Calculated properties

| crystal | system | theory | remark | result |
|---|---|---|---|---|
| gas-phase reaction HfF3(OH) → HfF2(OH) + F | - | a collision-limit estimate on ωB97M(2)//PBE0-D3(BJ) | not checked against measurements | log10 of an upper bound on the high-pressure rate constant in s⁻¹ at 200 °C -55.5; log10 of an upper bound on the high-pressure rate constant in s⁻¹ at 300 °C -42.9; log10 of an upper bound on the high-pressure rate constant in s⁻¹ at 400 °C -34.0 |
| Rh(NH<sub>2</sub>)<sub>3</sub> → Rh(NH<sub>2</sub>)<sub>2</sub> + NH<sub>2</sub> (gas phase) | - | PBE0-D3(BJ)//ωB97X-D3(BJ) | not checked against measurements | D_0 2.86 eV |
| zinc-blende SiC (3C, F-43m) with 3.7% N substitution on the C sublattice (1.8×10²¹ dopants/cm³) | periodically doped with neutral impurities, r2SCAN cell parameters from before doping, excluding SOC | LAK on r²SCAN geometries | not checked against measurements | free-electron density normalized to the dopant density (n/N<sub>dop</sub>) 1 |
| amorphous In-Ga-Zn oxide (In:Ga:Zn = 4:2:3) | O atom (bonded to 1 In and 2 Ga; 3.24 Å from the defect) at interstitial H (charge -1; as H on metal; nearest metals Zn at 1.8 Å, In at 1.9 Å, Zn at 3.0 Å, Zn at 3.1 Å and In at 3.2 Å) | r²SCAN | such values missed their lab check; a learned potential made the glass; usually not the lowest form at this charge | C_Q(¹⁷O) 5.07 MHz; η (EFG) 0.24 |
| initially bare CoSi2(111), ending in a Si-Co-Si trilayer, after adsorbing 3.6 H per nm² | reaction 1/2 H2(g) → H(surface), surface area of 1.10 nm² per cell | RPBE//r²SCAN+rVV10 | not checked against measurements | integral reaction energy at this coverage, averaged from zero coverage -0.40 eV; mean ΔE<sub>rxn</sub> from 0.9 nm⁻² up to this coverage -0.40 eV |
| α-Al<sub>2</sub>O<sub>3</sub> | H<sub>i</sub> center, net charge +1 e | r²SCAN | - | H–Al distance to the 2nd nearest Al atom 2.10 angstrom; H–Al stretching force constant for the 2nd nearest Al atom 3.7 eV/Å²; separation between hydrogen and its 3rd closest neighbouring oxygen atom 2.15 angstrom; k<sub>stretch</sub>(H–O) for the 3rd nearest O -0.5 eV/Å²; d(H–O) for the 4th nearest O atom 2.27 angstrom; spring constant along the line from hydrogen to the 4th closest oxygen atom -0.6 eV/Å² |
| a-GaZnO (Ga:Zn = 5:1) | O atom (bonded to 2 Ga and 1 Zn; 3.24 Å from the defect) at an O vacancy holding one H (charge -1; as H on metal; the missing O was bonded to 3 Ga; nearest metals Ga at 1.3 Å, Ga at 2.0 Å, Ga at 2.4 Å, Ga at 3.0 Å and Ga at 3.5 Å) | r²SCAN | not checked against measurements; a learned potential made the glass; metals trap two of the electrons, and in HSE06 such forms are almost never as stable as charge +1; without the cell's charged background, about 0.2 eV higher per unit of positive charge; with the core hole its sign may differ | initial-state O 1s core-level binding energy shift relative to the O average in the defect-free film -0.03 eV; initial-state O 1s core-level shift (CLS) from the same atom's binding energy in the pristine structure 0.12 eV |
| beta-Si<sub>3</sub>N<sub>4</sub> | Hf<sub>Si</sub>-Mg<sub>Si</sub> associate, charge 0, C1 symmetry, local vibrational mode: the 3rd highest of 4, mostly of atoms other than the defect's Mg, in a phonon gap | PBEsol at r²SCAN's lattice | its lab check passed, but had no case like this | harmonic wavenumber 780 1/cm |